DFT results

Cs4CuAg3O4 in Fmm2, #42
functional: GGA-PBEsol
remark: doubtful
hole effective mass mh* harmonically averaged over directions: 3.153 m₀

AuNiSb in F-43m, (110) surface, 4.2 Å film
functional: HSE
computed bandgap energy: 0.00 eV

Hf2CN in I4_1/amd, #141
functional: r2SCAN+D3(BJ)-ATM
volume: 12.0 A^3/atom

Ag2GaBSe4 in I-4, Hg substituting for Ga, 1 in 4
functional: HSE
remark: doubtful: it includes the strain energy of another functional's geometry
substitutional energy: 2.19 eV

LaIrAl2 in R3m, #160
functional: GGA-PBEsol
incompressibility: 92 GPa

ZrRh8Sb2 in Immm
functional: HSEsol
near-Fermi-level density of states (DOS, window half-width ≈ 0.4 eV): 0.516 states/eV per atom

YAuIn in P31m, #157
functional: r²SCAN
near-Fermi-level density of states (DOS, window half-width ≈ 0.4 eV): 0.397 states/eV per atom

Sc4CS3 in I4/mmm, #139
functional: GGA-PBEsol
remark: without LO-TO splitting
highest optical phonon frequency at Γ: 518 cm⁻¹

rutile PbO2, H atom occupying an O lattice site, 1 in 16
functional: r²SCAN
a-axis length: 4.986 Å
length of lattice vector c: 3.473 Å
mean dopant-site bond length (CN = 3): 2.327 Å
ΔV_atom/V_atom: 1.468 %

Zn5Se2Te3 in Imm2, (100) surface, 4.2 Å film
functional: HSE
avg. NN distance rNN: 2.468 Å
slab thickness between the outermost nuclei: 2.853 Å
separation of the closest pair of atoms: 2.383 Å

Nb2IrSi2 in P4/mbm, #127, (100)-oriented surface, 6.1 Å film
functional: HSE
WF: 4.60 eV

CsTl2NbTe2Se2 in Fmm2, #42
functional: SOGGA11-X
computed bandgap energy: 3.49 eV